Computed values

Crystal & Space group & System & Functional & Remark & Result \\
\hline
BaGa & R-3m & -1.5% uniaxial strain along [11-20] & r2SCAN meta-GGA & - & energy relative to the unstrained cell 1.412 meV/atom; uniaxial stress, positive in tension -0.751 GPa \\
ordered MgSe0.5Te0.5 & R-3m, rhombohedral & +1% uniaxial strain along [1-100] & optB88-vdW & - & energy relative to the unstrained cell 0.656 meV/atom; uniaxial stress, positive in tension 0.859 GPa \\
Sc2ZnIn & P4/mmm, tetragonal & +2.25% shear strain between [100] and [001] & SevenNet-l3i5 (machine-learned potential) & - & energy relative to the unstrained cell 0.876 meV/atom; shear stress 0.602 GPa \\
MoB3 & R-3m, rhombohedral & +0.8% biaxial strain in the (0001) plane & CHGNet 0.3.0 (machine-learned potential) & - & energy relative to the unstrained cell 1.108 meV/atom; mean in-plane stress, positive in tension 2.623 GPa \\
Sr3PbSe4 & P4/mmm, tetragonal & +0.5% biaxial strain in the (001) plane & r2SCAN meta-GGA & - & energy relative to the unstrained cell 0.565 meV/atom; mean in-plane stress, positive in tension 0.582 GPa \\
ordered AlP0.75Sb0.25 & Amm2, orthorhombic & -2.4% uniaxial strain along [100] & r2SCAN meta-GGA & - & energy relative to the unstrained cell 5.162 meV/atom; uniaxial stress, positive in tension -3.081 GPa \\
B4PAsSb2 & R3m, rhombohedral & +0.5% uniaxial strain along [11-20] & r2SCAN meta-GGA & - & energy relative to the unstrained cell 0.310 meV/atom; uniaxial stress, positive in tension 1.283 GPa \\
BaGeAs2O8 & C2/m, monoclinic & -3% biaxial strain in the (001) plane & r²SCAN+D3(BJ)-ATM & - & energy relative to the unstrained cell 16.25 meV/atom; mean in-plane stress, positive in tension -6.499 GPa \\
wurtzite CdTe & P63mc & +3% biaxial strain in the (11-20) plane & Stillinger-Weber (force field) & - & energy relative to the unstrained cell 10.28 meV/atom; mean in-plane stress, positive in tension 1.557 GPa \\
zinc-blende BeS & F-43m & -2% biaxial strain in the (110) plane & r2SCAN meta-GGA & - & energy relative to the unstrained cell 8.502 meV/atom; mean in-plane stress, positive in tension -4.722 GPa \\
ScGaAlN3 & Imm2, orthorhombic & +1.5% uniaxial strain along [010] & r2SCAN meta-GGA & - & energy relative to the unstrained cell 1.666 meV/atom; uniaxial stress, positive in tension 3.725 GPa \\
TaPt & Cmcm, orthorhombic & +3% biaxial strain in the (010) plane, other dimensions held & EAM (force field) & - & energy relative to the unstrained cell 34.81 meV/atom; mean in-plane stress, positive in tension 10.05 GPa \\
face-centered cubic Au & - & -3% uniaxial strain along [001] & WC & doubtful: the k-mesh, or the interpolation on it, may be too coarse & energy relative to the unstrained cell 0.432 meV/atom; uniaxial stress, positive in tension -0.769 GPa \\
Cu3PS4 & Pmn2_1, orthorhombic & -1% biaxial strain in the (010) plane & DFT (PBEsol) & - & energy relative to the unstrained cell 1.694 meV/atom; mean in-plane stress, positive in tension -1.625 GPa \\
B3NP2 & Imm2, orthorhombic & +3% uniaxial strain along [010] & GFN1-xTB (tight binding) & - & energy relative to the unstrained cell 11.68 meV/atom; uniaxial stress, positive in tension 12.47 GPa \\
ordered HgSe0.5Te0.5 & R3m, rhombohedral & +4.5% biaxial strain in the (11-20) plane, other dimensions held & DFT (PBEsol) & - & energy relative to the unstrained cell 36.90 meV/atom; mean in-plane stress, positive in tension 3.749 GPa \\
scheelite SrWO4 & - & +0.75% uniaxial strain along [110] & r2SCAN meta-GGA & - & energy relative to the unstrained cell 0.256 meV/atom; uniaxial stress, positive in tension 0.748 GPa \\
ScNiAs & F-43m, cubic & -1.5% biaxial strain in the (001) plane, other dimensions held & DFT-LDA & - & energy relative to the unstrained cell 7.843 meV/atom; mean in-plane stress, positive in tension -5.413 GPa \\
NbPtGa & F-43m, cubic & +2% uniaxial strain along [001], other dimensions held & MS-PBEl & - & energy relative to the unstrained cell 5.033 meV/atom; uniaxial stress, positive in tension 4.532 GPa \\
ceria (CeO2) & - & -1% biaxial strain in the (001) plane & DFT (PBEsol) & - & energy relative to the unstrained cell 3.663 meV/atom; mean in-plane stress, positive in tension -4.124 GPa \\
CsRbAl2S4 & C2, monoclinic & -2% uniaxial strain along [010] & r2SCAN meta-GGA & - & energy relative to the unstrained cell 0.779 meV/atom; uniaxial stress, positive in tension -0.415 GPa \\
Al4NAs3 & Amm2 & +3% biaxial strain in the (010) plane, other dimensions held & PET-OMAD-S (machine-learned potential) & - & energy relative to the unstrained cell 18.24 meV/atom; mean in-plane stress, positive in tension 4.764 GPa \\
sphalerite ZnSe & - & -1% biaxial strain in the (110) plane & Stillinger-Weber (force field) & - & energy relative to the unstrained cell 1.516 meV/atom; mean in-plane stress, positive in tension -1.077 GPa \\
ScIn2N3 & P-3m1, trigonal & -1.5% biaxial strain in the (0001) plane, other dimensions held & MS2 & - & energy relative to the unstrained cell 9.206 meV/atom; mean in-plane stress, positive in tension -7.491 GPa \\
Sc8Zr2ZnHg & I4/mmm, tetragonal & +1% uniaxial strain along [110] & PET-OMAD-S (machine-learned potential) & - & energy relative to the unstrained cell 0.520 meV/atom; uniaxial stress, positive in tension 0.683 GPa \\
Nb3Te2 & I4/mmm & +2% biaxial strain in the (001) plane, other dimensions held & rVV10 & doubtful & energy relative to the unstrained cell 14.63 meV/atom \\
AuCuF6 & R-3 & +3% shear strain between [0001] and [11-20] & r²SCAN+SOC & - & energy relative to the unstrained cell 1.150 meV/atom; shear stress 0.882 GPa \\
wurtzite BeTe & - & +0.75% biaxial strain in the (11-20) plane & GFN1-xTB (tight binding) & - & energy relative to the unstrained cell 1.494 meV/atom; mean in-plane stress, positive in tension 1.473 GPa \\
hexagonal Al4SiC4 & - & +2% uniaxial strain along [1-100] & DFT (PBEsol) & - & energy relative to the unstrained cell 4.318 meV/atom; uniaxial stress, positive in tension 6.128 GPa \\
Mg3ZnO4 & Pmmm & -1.2% biaxial strain in the (001) plane & DFT (PBEsol) & - & energy relative to the unstrained cell 3.301 meV/atom; mean in-plane stress, positive in tension -4.559 GPa \\
AgCu2SbTe4 & I-42m & +0.75% biaxial strain in the (110) plane & MACE-MPA-0 (machine-learned potential) & - & energy relative to the unstrained cell 0.658 meV/atom; mean in-plane stress, positive in tension 0.458 GPa \\
LiSb3O4Cl2 & Amm2 & +1% biaxial strain in the (100) plane & MACE-MPA-0 (machine-learned potential) & - & energy relative to the unstrained cell 1.060 meV/atom; mean in-plane stress, positive in tension 0.977 GPa \\